Simulation summary

LDA predicts that an 8-layer stack of WS2 in AbA BcB CaC AbA BcB CaC AbA BcB stacking (sites lettered from the bottom, anions in capitals) (remark: not checked against measurements) has a calculated bandgap of 0.7 eV.